Simulation summary

compound & case & method & remark & result \\
\hline
a free-standing (111) film of 8 cation layers cut from monoclinic (P21/c) ZrO2 & with 4 H2O taken up on each face per 49 Å² cell & r2SCAN+rVV10 & not checked against measurements; sensitive to the arrangement of H & magnitude of the difference between its faces' vacuum levels 0.00 eV; change in ionisation energy from the bare film (from the bulk band edge, mean of both faces) -0.82 eV \\
freestanding HfO$_2$ membrane with (100) faces and 8 cation layers, derived from the tetragonal P42/nmc polymorph & indexed on a 3.6 × 3.6 × 5.2 Å cell, with 2 H2O taken up on each face per 37 Å² cell & r2SCAN on r2SCAN+rVV10 geometries & not checked against measurements; sensitive to the arrangement of H & magnitude of the difference between its faces' vacuum levels 0.01 eV \\
a free-standing (100) film of 6 cation layers cut from monoclinic (P21/c) Hf0.5Zr0.5O2 & Hf and Zr in alternate planes, with 1 H2O taken up on each face per 27 Å² cell & r2SCAN+rVV10 & not checked against measurements; sensitive to the arrangement of H & magnitude of the difference between its faces' vacuum levels 0.01 eV; change in ionisation energy from the bare film (from the bulk band edge, mean of both faces) -0.92 eV \\